Calculated properties

amorphous SiO2 with free OH (rearranged, 2.8 HF adsorbed per nm²), simulation cell with a 1.45 nm² cross-section parallel to the surface by RPBE//r2SCAN+rVV10 (remark: a rebuilt layer, which a real surface needn't reach; one patch of a glass that a learned potential made) -> ΔE_vac vs. the unmodified surface (referenced to the potential deep in the slab) 0.31 eV
Pca2₁ HfO2, (101) film, equibiaxial strain 0% (tensile positive) by r2SCAN+rVV10 (remark: not checked against measurements) -> average clamped static dielectric constant 20.9, low-frequency dielectric constant along the growth direction at constant strain 20.0, average ion-clamped dielectric constant ε_∞ 4.73, ε_aa(0) at fixed strain, a being the long axis 18.7, static dielectric constant along b at fixed strain 22.8, κ along the polar axis c (static, fixed strain) 21.3
InGaZnO4 (amorphous, quench rate = 3 K/ps), O atom (bonded to 2 In, 1 Ga and 1 Zn; 3.03 Å from the defect) at an O vacancy holding one H (charge -1; as H on metal; the missing O was bonded to 1 In, 1 Ga and 2 Zn; nearest metals Ga at 1.7 Å, Zn at 1.9 Å, In at 2.4 Å, Zn at 2.5 Å and Ga at 3.5 Å) by DFT-r2SCAN (remark: not checked against measurements; a learned potential made the glass; it may ionize in a larger cell; metals trap two of the electrons, and in HSE06 such forms are almost never as stable as charge +1; without the cell's charged background, about 0.2 eV higher per unit of positive charge; with the core hole its sign may differ) -> O 1s BE shift (initial state only) vs. mean O BE of the defect-free film -0.08 eV, initial-state chemical shift of the O 1s XPS binding energy from the same atom's defect-free value -0.39 eV
reaction AlCpI2* → AlI2* + (Cp)* on Al-terminated Al3Ti(110) by optB88-vdW//rev-vdW-DF2 (remark: the same calculation in rev-vdW-DF2 missed its lab check) -> barrier height from the adsorbed reactant to the transition state 0.44 eV, E_TS relative to the gas-phase reactant -1.97 eV
bare (110) face of RuAl, surface Ru atom (bonded to H, 6 Al and 4 Ru; level with the adsorbate-free surface's top heavy atom) beside intact adsorbed Ru(EtCp)2, at a coverage of 1.00/nm² by RPBE ΔSCF on r2SCAN+rVV10 geometries (remark: its lab check passed, but had no case like this; partly dissociated, with a bond stretched by over 18%; its calibration, in a metal, may not carry over; at best metastable, as a reacted form is lower) -> E_B(Ru 3d5/2) (E_F = 0, calibrated to one experimental line) 278.65 eV
gaseous AlMe(OMe)2, name: dimethoxo(methyl)aluminium by ωB97X-D3(BJ) -> Al–C distance (center to ligand) 1.937 Å, Al–O distance (center to ligand) 1.697 Å, C-Al-O bond angle (min.) 121 degrees, ∠(C–Al–O)_max 123 degrees, θ(O–Al–O) 117 degrees
the first transition state in the aqueous cleavage of the Si-O bond of Si(OH)2F-OSi(OH)3 (a cluster model of SiO2) by OH⁻, no further explicit waters, etchant at 1 mol/L, associative path; at this point: Si-O forms and H transfer by ωB97M-V/SMD//B3LYP-D4 -> bond order (Wiberg) of the Si–O linkage to the departing fragment 0.71, intrinsic atomic orbital partial charge on the central silicon atom 1.94 e, IAO charge on the leaving O -1.04 e, Si-O WBO (bond being formed) 0.31
the aqueous reaction HF + SnH3(GeH3) → GeH3F + SnH4, undissociated molecules at 1 mol/L in pure water, no explicit solvent by LC-ωPBE-D3(BJ)/SMD//B3LYP-D4 (remark: checked against only a few measurements; the continuum hydrates HF too weakly) -> change in Gibbs energy on reaction at 25 °C -12.1 kJ/mol
the gas-phase reaction WCl2(OH)4 → WCl(OH)4 + Cl by ωB97M(2)//PBE0-D3(BJ) -> bond dissociation enthalpy at 298 K 261.4 kJ/mol
hydroxylated m-ZrO2(-111) at a bridging OH coverage of 4.5 nm⁻², surface Zr atom (bonded to 6 O; 1.3 Å below the adsorbate-free surface's top heavy atom) beside reacted Cl2 (split into Cl (on Zr) and ClHO (with OH from the slab, on Zr)), at a coverage of 0.75/nm² by r2SCAN ΔSCF on r2SCAN+rVV10 geometries (remark: its lab check passed, but had no case like this; its calibration, in a metal, may not carry over; other products may be lower; less sure for a transition metal in a compound) -> Zr 3d5/2 BE (vs. E_vac of the adsorbate-free surface, one-point calibration to experiment) 186.48 eV
CH3CCHC adsorbed on the Co/Si-terminated CoSi2(110) surface by r2SCAN+rVV10//rev-vdW-DF2 (remark: the same calculation in rev-vdW-DF2 missed its lab check) -> formation energy relative to CH4(g) and H2(g) 4.62 eV
a 3-atom In cluster on Ru(0001), with a full layer of H in fcc hollows, lowest heaped or upright form by r2SCAN+rVV10 -> shortest In-In internuclear distance in the cluster 3.06 Å, shortest distance to a surface H atom 2.14 Å, sum of the Bader charges of the cluster atoms 1.10 e, sum of the Hirshfeld spin moments of the cluster atoms 0.0 Bohr magnetons, cluster–support adhesion energy, E_adh (gas-phase cluster fixed in the adsorbed geometry as reference, positive for binding) 4.01 eV
bulk TiO2 crystal in P42/mnm, etch reaction TiO2(s) + 4 CF3COOH(g) → Ti(CF3COO)4(g) + 2 H2O(g) by r2SCAN+rVV10 -> overall reaction energy per atom removed 0.76 eV
gas-phase reaction RuF6 → RuF5 + F by ωB97M(2)//PBE0-D3(BJ) (remark: not checked against measurements) -> bond dissociation enthalpy at 298 K 190.3 kJ/mol
c-Si, point defect Pt_Si, Δμ_i = 0 for all elements, relative to the elemental phases by rev-vdW-DF2 with HSE06 band edges (remark: not converged with the cell's size; not checked against measurements) -> energy of defect formation with the Fermi level at the gap centre 0.43 eV, energetically most favorable charge state, Fermi level halfway between VBM and CBM 0.00 e
the reaction CoCp2(g) + 2 Al(CH3)2Cl(g) + 6 H2(g) → CoAl(s) + Al(CH3)Cl2(g) + 2 CH3CHCH2(g) + 2 C2H4(g) + CH3(g) + 2 CH4(g) by RPBE//rev-vdW-DF2 (remark: this method missed its lab check, putting depositions too far uphill) -> ΔE_elec of reaction -3.32 eV, Gibbs free energy of reaction at 200 °C and 1 bar partial pressure of each gas -2.21 eV, Gibbs free energy of reaction at 300 °C and 1 bar partial pressure of each gas -2.16 eV, Gibbs free energy of reaction at 400 °C and 1 bar partial pressure of each gas -2.09 eV
non-crystalline GeS2, one Ar atom, most stable location in one simulation box, center-to-nearest-atom distance in undisturbed glass: 3.58 Å, shortest contact: Ar···S 3.61 Å by r2SCAN on r2SCAN+rVV10 geometries (remark: not checked against measurements; a learned potential made the glass) -> solution energy (relative to the free gas, negative if bound) -0.08 eV
NiAl in Pm-3m, O trapped at a vacancy of Ni by r2SCAN+rVV10 on rescaled r2SCAN geometries (remark: not checked against measurements) -> common logarithm of the vacancy content per matrix atom that puts half of the O in O–vacancy complexes at 100 °C -21.1, common logarithm of the vacancy content per matrix atom that puts half of the O in O–vacancy complexes at 400 °C -11.5, common logarithm of the vacancy content per matrix atom that puts half of the O in O–vacancy complexes at 800 °C -7.0
gaseous ZrCpCl3 by PBE0-D3(BJ) -> shortest center-to-ligand Zr-C bond length 2.486 Å, longest Zr-C bond length from the central atom to a ligand 2.495 Å, central Zr to ligand Cl bond distance 2.355 Å, q_IAO(Zr) of the central atom 1.26 e, Bader charge of the central Zr atom 2.28 e
gas-phase reaction Ge(NEt2)4 → Ge(NEt2)3 + NEt2 by a collision-limit estimate on ωB97M-V//PBE0-D3(BJ) (remark: not checked against measurements) -> upper-limit estimate of log10(k_∞ / s⁻¹) at T = 200 °C -12.3, upper-limit estimate of log10(k_∞ / s⁻¹) at T = 300 °C -6.4, upper-limit estimate of log10(k_∞ / s⁻¹) at T = 400 °C -2.3
clean Mo(110), C atom (bonded to 3 H and Si; one of 3 alike) of intact adsorbed SiMe3(OMe), at a coverage of 0.89/nm² by r2SCAN on r2SCAN+rVV10 geometries (remark: the hole is probably overscreened in this small cell; a charge-transfer final state, so the main line may lie higher) -> final-state Bader charge of C, including the core-hole charge -1.42 e, extra electrons in the adsorbate's Bader volumes with the core hole relative to the ground state (overestimate of charge transfer) 0.53
aqueous-phase attack of the HF2⁻ ion that cleaves the Si–N bond of Si(NH2)3-NH2 (a cluster representing silicon nitride), 3 additional explicit water molecules, 1 M etchant, associative mechanism by DLPNO-CCSD(T)/CBS//B3LYP-D4 plus ωB97M-V/SMD solvation (remark: this method missed its lab check; the change with temperature is unreliable; ωB97M-V's Si-N barriers are far below those from measured etch rates) -> base-10 logarithm of the per-bond Eyring rate in s⁻¹ at 80 °C and an etchant concentration of 1 mol L⁻¹ 5.7
SiF3N(CH3)2 adsorbate on a Mo/Si-terminated (110) slab of tetragonal MoSi2 by rev-vdW-DF2 (remark: this method missed its lab check on binding energies) -> free energy of adsorption with harmonic vibrational contributions at 200 °C and 10 Pa 0.69 eV, free energy of adsorption with harmonic vibrational contributions at 300 °C and 10 Pa 0.97 eV, free energy of adsorption with harmonic vibrational contributions at 400 °C and 10 Pa 1.25 eV
maldonite (Au2Bi), DFT-r2SCAN optimised crystal structure by HSE06 + Boltzmann transport with a constant mean free path (remark: not checked against measurements) -> transverse ordinary magnetoresistance Δρ/ρ_0 (three-axis mean, B × mean free path = 100 T·nm) 2.5 %, transverse ordinary magnetoresistance Δρ/ρ_0 (three-axis mean, B × mean free path = 1000 T·nm) 68 %, longitudinal Lorentz-force magnetoresistance Δρ/ρ_0 (three-axis mean, B × mean free path = 100 T nm) 1.1 %, longitudinal Lorentz-force magnetoresistance Δρ/ρ_0 (three-axis mean, B × mean free path = 1000 T nm) 11 %